Calculated properties

gaseous MoCl3(NCMe)⁻ (triplet, rearranged, anion of: (acetonitrile)trichloromolybdenum) was studied in r2SCAN-D4//ωB97X-D3(BJ), where its ΔE_elec (quintet − triplet) equals 0.40 eV.

Within harmonic transition-state theory on r2SCAN+rVV10//rev-vdW-DF2, the reaction Ti(CH3)2Cp2* + H* → Ti(CH3)2(Cp)* + CpH* on Si/Ti-terminated C54-TiSi2(131) (axes a < b < c) (remark: the same calculation in rev-vdW-DF2 missed its lab check on barriers; the path may rise further; only an estimate, as no saddle converged) is found to have a log10 k_fwd (s⁻¹ per site, unit coverages) at 200 °C of 7.1, a log10 k_fwd (s⁻¹ per site, unit coverages) at 300 °C of 8.0, a log10 k_fwd (s⁻¹ per site, unit coverages) at 400 °C of 8.6 and a log10 of the reverse rate constant in s⁻¹ at 300 °C, per site at unit coverages of -2.6.

Within r2SCAN on r2SCAN+rVV10 geometries, a surface Si atom (bonded to 2 Si and Ge, and to F of the adsorbate; 3.0 Å below the adsorbate-free surface's top heavy atom) beside reacted SF6 (split into F4S (with no bond to the surface) and 2 × F (on Si)) on (100) surface of Si0.5Ge0.5 with each dimer capped by OH at silicon and H at germanium, the groups alternating sides along the row (adsorbed at a surface density of 0.82 × 10¹⁴ per cm²) (remark: one random arrangement of the alloy; other products may be lower) is found to have an atoms-in-molecules (AIM) charge on Si in the ground state of 0.81 e and a Bader atomic charge q(Si) in the core-hole final state, hole charge counted of -0.17 e.

Within TASK, the oxygen-vacancy–nitrogen complex near the interface of Al2O3-capped Al0.25Ga0.75N(0001) (interface 2 between Al0.25Ga0.75N (N face, (000-1)) and amorphous Al2O3, 1.1 Å into the Al2O3) (remark: one site in one model; the same calculation in HSE06 missed its lab check) is found to have a +1/0 trap level above the Al0.25Ga0.75N valence band edge of 0.12 eV and a 0/-1 trap level above the Al0.25Ga0.75N valence band edge of 1.59 eV.

A C atom (in C6H18N3O3Zr; bonded to 2 H, N and O) of the adsorbed product of the step O-Zr(NMe2)3* + O3 → O-Zr(NMe2)2(NMeCH2-OOOH)* (earlier: Zr(NMe2)4 binds at O-H and loses NMe2 as HNMe2) on α-cristobalite SiO2(101) slab with single (Q3) silanols at a coverage of 4.9 nm⁻² (adsorbed at a surface density of 0.61 × 10¹⁴ per cm²) was studied in HSE06 ΔSCF on r2SCAN+rVV10 geometries (remark: not checked against measurements; the product may have lower forms), where its carbon 1s core-level binding-energy shift relative to gas-phase TDMAZ C bonded to 3 H and N, averaged over 8 atoms equals 1.86 eV.

Within transition-state theory with Eckart tunneling on ωB97M-V//ωB97X-D3(BJ), the vapor-phase conversion of GaH2(CH3) and SiH4 into GaH3 and SiH3CH3 by exchange of ligands (remark: not checked against measurements) is found to have a decadic logarithm of the reaction rate constant in cm³ per molecule per second at 100 °C in the high-pressure limit of -29.9, a decadic logarithm of the reaction rate constant in cm³ per molecule per second at 200 °C in the high-pressure limit of -26.4, a decadic logarithm of the reaction rate constant in cm³ per molecule per second at 300 °C in the high-pressure limit of -24.1 and a decadic logarithm of the reaction rate constant in cm³ per molecule per second at 400 °C in the high-pressure limit of -22.4.

Within optB88-vdW//rev-vdW-DF2, the reaction HCO* → CH* + O* on Al/Cu-terminated θ-CuAl2(101) (remark: the same calculation in rev-vdW-DF2 missed its lab check; the surface itself rearranges) is found to have an E_TS − E_IS, with the adsorbed reactant as initial state of 0.07 eV.

Within optB88-vdW//rev-vdW-DF2, SiH3Cl* → SiH3* + Cl* on I-precovered, Si-terminated TaSi2(10-12) (6.5 I/nm²) (supercell area of 1.53 nm²) (remark: the same calculation in rev-vdW-DF2 missed its lab check on clean surfaces' barriers; the barrier may be far too high, as the path may not begin at the reactant's lowest pose; the surface itself rearranges; the search may have missed a lower arrangement of the layer) is found to have a transition-state energy referenced to the vapour-phase reactant of 1.57 eV.

A complex of Ca incorporated on the Ga sublattice and P incorporated on the N sublattice in GaN (minimum-energy configuration at every charge state) was studied in DFT-HSE06 (remark: the pair may not be bound; not checked against measurements), where its transition level ε(0/1-) measured from the VBM equals 1.10 eV, its d(E_T − E_V)/dp, 0/-1 level equals 0 meV/GPa and its pressure coefficient of the (0/-1) transition level relative to the conduction band, as depth below the CBM equals 38 meV/GPa.

The etch step *AlF + *O + HF(g) + HF(g) → *AlF-F + *O-H + HF(g) (HF splitting its H-F bond over AlF and O, with a second HF as the proton's relay) on amorphous Al2O3 with 7.2 F per nm² (at a site with one Al that starts bonded to F at 1.78, O at 1.80, O at 1.88, O at 1.88 and O at 1.88 Å, 1.11 nm² cell) was studied in r2SCAN+rVV10 (remark: one patch of a glass that a learned potential made; one site of one small amorphous model; the surface is metastable, as it has a lower form), where its vacuum-referenced highest occupied eigenvalue of the slab prior to the step equals -8.38 eV, its lowest unoccupied level of the slab relative to the vacuum level before reaction equals -3.91 eV and its Δμ_z per cell (TS − initial surface, z pointing out of the surface) equals -0.04 e Å.

Rh(CH2CHCH2)(CO)2* → Rh(CH2CHCH2)(CO)* + CO* on Rh(211) precovered with 11.2 H atoms/nm² (supercell area of 1.07 nm²) was studied in harmonic transition-state theory on RPBE//rev-vdW-DF2 (remark: may be too fast, as any rise to the separated fragments isn't counted), where its log10 k_fwd (s⁻¹) at 200 °C equals 11.0, its log10 k_fwd (s⁻¹) at 300 °C equals 11.4, its log10 k_fwd (s⁻¹) at 400 °C equals 11.6 and its log10 of the reactive sticking coefficient at 300 °C, neglecting site blocking by the layer equals 0.0.

Within r2SCAN+rVV10, a freestanding HfO2 membrane with (112) faces and 8 cation layers, derived from the tetragonal P42/nmc polymorph (Miller indices referred to a 3.6 × 3.6 × 5.2 Å cell, under +3% biaxial strain, clean surfaces) (remark: not checked against measurements; it may have no barrier to the lower form; only metastable) is found to have an average bond length d_avg of surface O coordinated to 3 metal atoms of 2.11 Å and an avg. Bader charge of surface O (CN = 3) of -1.33 e.

Within r2SCAN+rVV10//rev-vdW-DF2, H atom transfer from adsorbed CH3CH(CH2)NC(CH3)NC(CH3)CH3 to the Al-terminated NiAl(100) surface, leaving CH3C(CH3)NC(CH3)NCH(CH2)CH2* (remark: not checked against measurements) is found to have a reaction energy for separately adsorbed reactants and products of -0.61 eV.

Within DFT-HSE06, a complex of F incorporated on the O sublattice and Mg incorporated on the Ti sublattice in tetragonal SrTiO3 (space group I4/mcm, tetragonal) (charge 0, spin 1/2, on the O site with 4 Sr and 2 Ti at a mean 2.49 Å, about C1 symmetry, nucleus: Ti with 6 O at 1.85 to 2.09 Å, 2.02 Å from the atom with the most spin) (remark: this charge is never the stable one; some of the distortion may be the host's own) is found to have an isotropic HFCC of titanium-47 of 3.85 MHz, a ⁴⁷Ti anisotropic hyperfine coupling b (A∥ = a + 2b) of -0.28 MHz, a nuclear quadrupole coupling constant C_Q of ⁴⁷Ti of 15.7 MHz, an EFG asymmetry (V_xx − V_yy)/V_zz of 0.23, a site spin magnetisation (Voronoi-cell integration) of -0.032 electrons and an integrated s spin density inside the atomic PAW sphere of -0.002 electrons.

Within r2SCAN+rVV10, the reaction Ga(C2H5)3(g) → Ga(C2H5)2* + C2H5* (dissociative adsorption; Ga(C2H5)2 goes to the P atom and C2H5 to the In atom) at two bonded surface atoms (bare In and bare P) on clean (110)-oriented InP surface (cell area 1.47 nm²) (remark: this method missed its lab check on barriers; a higher saddle may lie on the way) is found to have a reaction barrier with respect to the adsorbed initial state of 0.41 eV, a transition state energy E_TS referenced to the non-interacting reactants of -1.15 eV and a reverse barrier of 0.37 eV.

In at the (11-21)[1-100] symmetric tilt grain boundary of hcp Ru (areal solute density 1/0.84 nm⁻²) was studied in RPBE (remark: the same calculation in r2SCAN missed its lab check), where its E_seg,min (from a bulk Ru substitutional site, negative if bound) equals -0.51 eV.

Within HISS + one-dimensional multiphonon theory with HSE06 coupling, a complex of a C self-interstitial and a C self-interstitial in 4H-SiC (total magnetic moment 1 μB for q = +1 and 0 μB for q = 0) (remark: other routes probably dominate; such values missed their lab check badly, and real capture can be far faster) is found to have a σ_n(T = 300 K) for direct multiphonon capture of an electron at a defect of charge +1 of 7.6e-24 cm².

Within RPBE, a single magnesium atom on the (100) face of aluminum (remark: the same calculation in r2SCAN+rVV10 missed its lab check on barriers) is found to have a surface migration energy by the hopping mechanism, easiest direction of 0.430 eV and an exchange diffusion barrier with a surface atom of 0.231 eV.

gaseous SiMe(OMe)2 (name: dimethoxo(methyl)silicon) was studied in binary-encounter-Bethe (BEB) theory on G0W0 levels//ωB97X-D3(BJ) (remark: not checked against measurements), where its Maxwellian electron-impact ionization rate coefficient at T_e = 2 eV equals 4.7e-16 m³/s, its Maxwellian electron-impact ionization rate coefficient at T_e = 3 eV equals 3.3e-15 m³/s, its Maxwellian electron-impact ionization rate coefficient at T_e = 5 eV equals 2e-14 m³/s and its Maxwellian electron-impact ionization rate coefficient at T_e = 10 eV equals 1.1e-13 m³/s.

gaseous SnCl3(OSiH3) (name: trichloro(siloxo)tin) was studied in binary-encounter-Bethe (BEB) theory on G0W0 levels//ωB97X-D3(BJ) (remark: this method missed its lab check), where its σ_max (total electron-impact ionization) equals 18.6 Å².

The O atom (of those within 4 Å) whose 1s level changes most at an O vacancy holding one H (charge -1; with two electrons trapped on metals) in amorphous In-Ga-Zn oxide (In:Ga:Zn = 2:1:1) was studied in HSE06 ΔSCF on r2SCAN geometries (remark: not checked against measurements; a learned potential made the glass; without the cell's charged background, about 0.2 eV higher per unit of positive charge; most sites may ionize in a larger cell; some sites aren't minima in HSE06; some sites include a lasting rearrangement of the glass; most sites are probably less stable than at charge +1), where its average O 1s chemical shift from the mean oxygen binding energy in the defect-free film (34 sites) equals -0.27 eV, its lowest O 1s core-level shift among 34 sites, relative to the mean O 1s binding energy of the defect-free film equals -1.02 eV, its XPS binding-energy shift of O 1s from the oxygen average in the defect-free film (highest value among 34 sites) equals 0.64 eV, its relative O 1s binding energy (O mean in the defect-free film set to zero), mean across the 6 sites with 2 In + 1 Ga coordination equals -0.04 eV, its relative O 1s binding energy (O mean in the defect-free film set to zero), mean across the 3 sites with 2 In + 1 Zn coordination equals -0.86 eV and its average O 1s binding energy shift of the 5 O atoms coordinated by 3 In, with respect to the O average in the defect-free film equals -0.76 eV.

Within rev-vdW-DF2//r2SCAN+rVV10, the reaction 1/2 Cl2(g) → Cl(surface) on Cl/Au(111) with 6.9 Cl atoms nm⁻² adsorbed on the originally clean surface (0.87 nm² supercell) (remark: r2SCAN+rVV10 missed its lab check; a rebuilt layer, which a real surface needn't reach) is found to have a coverage-averaged reaction energy, 0 → this coverage of -0.99 eV and an average reaction energy from 4.6 per nm² to this coverage of -0.91 eV.

Interstitial Ag at the perfect screw dislocation in Si (space group Fd-3m) (Burgers vector 1/2⟨110⟩, line along ⟨110⟩, core structure: glide set, reconstructed with a double period, one defect per 15.4 Å of line) was studied in HSE06 on r2SCAN geometries (remark: not checked against measurements), where its equilibrium charge state q at the dislocation core for E_F = E_VBM + E_g/2 equals 1 e and its most stable charge state in the bulk with the Fermi level at mid-gap equals 1 e.

cyclo[CH(SiH)CHCHCHCH]* on Mo/Si-terminated MoSi2 (110) (tetragonal phase) was studied in optB88-vdW//rev-vdW-DF2 (remark: the same calculation in rev-vdW-DF2 missed its lab check), where its formation energy w.r.t. SiH4(g) + CH4(g) + H2(g) equals 4.23 eV.

Within DFT (LDA), (Sc + W)-doped rutile TiO2 (16-f.u. cell, Ti sites substituted with 2 Sc and 1 W) (lowest-energy arrangement identified, zero stress, space group Cm (No. 8), axes of the ideal rutile cell with a ≤ b) (remark: not checked against measurements; the rutile cell can't hold a distortion that may lower it; functionals disagree on how polar it is; undoped rutile TiO2 comes out much too soft; includes local shifts around the defects) is found to have a mean Ti polar displacement ⟨u_a⟩ of 0.013 Å, a site-averaged Ti polar displacement δ_b of 0.013 Å and a c component of the average Ti polar displacement of 0.012 Å.

Within DFT-HSE06, P on Ge's site next to Y on Ge's site in α-quartz GeO2 (space group P3121) (charge +1, spin 1/2, about C1 symmetry, nucleus: Ge with 4 O at 1.74 Å, 4.42 Å from the atom with the most spin) (remark: a lower, rearranged state exists; the isotropic part lacks core polarization) is found to have a ⁷³Ge isotropic HF parameter a of 0.78 MHz and a ⁷³Ge axial hyperfine parameter b (defined by A∥ = a + 2b) of -0.02 MHz.

Within HISS, H_i in a-In-La-O (In:La = 5:1) (site-averaged value) (remark: a learned potential made the glass; not checked against measurements; leaves out levels buried in the valence band, so may be too shallow; some of its traps are shallow in r2SCAN, and may ionise in a larger cell) is found to have a filled KS level relative to the conduction band edge, charge state -1, as a hydroxyl next to two trapped electrons of -1.44 eV.

Within dielectric-dependent range-separated hybrid r2SCAN, an adatom of Ge on free-standing monolayer h-BN (remark: the conduction band edge is a weakly bound state; such values missed their lab check) is found to have a transition level ε(2+/1+) measured down from the CBM of 7.92 eV, a transition level ε(1+/0) measured down from the CBM of 5.38 eV and a transition level ε(0/1-) measured down from the CBM of 1.54 eV.

the cleavage of the Si–O bond in the Ti silicate model cluster Si(OH)3-OTi(OH)3 by aqueous OH⁻ (3 added explicit waters, c(etchant) = 1 mol/L, along the associative path) was studied in PBE0-D3(BJ)/SMD//B3LYP-D4 (remark: this method missed its lab check; the metal has fewer neighbors than in many solids, so may react far more easily than its film; the metal may hold too few waters; forms with a further bridge, which can be much lower, were left out), where its Δ‡G at 25 °C (greatest increase from the reactants or any preceding local minimum) equals 70.5 kJ mol⁻¹ and its log₁₀(k_TST/s⁻¹) per bond (25 °C, [etchant] = 1 M) equals 0.4.

Within HISS, the Ga_Si defect near the interface of Si3N4 with the polar faces of GaN (5.6 Å inside the a-Si3N4 layer, measured from interface 1 with the Ga-face (0001) of GaN, site bonded to 4 N atoms) (remark: one site in one model; a metastable level in HSE06; the same calculation in HSE06 missed its lab check) is found to have a 0/-1 trap level above the GaN valence band edge of 2.00 eV.

The band of the wag of NH2 bonded to Hf and Si (mixed with the twist of NH2 bonded to Hf and Si; the highest in wavenumber of 3 such; one mode per cell) at the reacting site after the step N-H* + HfCl4 → N-HfCl3* + HCl on β-Si3N4(0001) with surface densities of 6.0 nm⁻² for NH2 and 6.0 nm⁻² for NH (1.5 nm² surface cell) was studied in r2SCAN+rVV10 (remark: not checked against measurements; the product may have lower forms), where its surface-normal component of the infrared intensity per cell equals 33 km/mol.

Within HSE06 on r2SCAN geometries, an O atom (bonded to 2 In and 2 Zn; 3.81 Å from the defect) (the higher in coupling of 2 such) at interstitial H (charge -1; as a hydroxyl; nearest metals In at 2.6 Å, In at 2.7 Å, In at 3.2 Å, In at 3.2 Å and In at 3.4 Å) in amorphous indium-zinc oxide (1:1 In:Zn) (remark: such values missed their lab check; a learned potential made the glass; it may ionize in a larger cell; metals trap two of the electrons, and in HSE06 such forms are almost never as stable as charge +1) is found to have a NQCC C_Q for ¹⁷O of 3.18 MHz.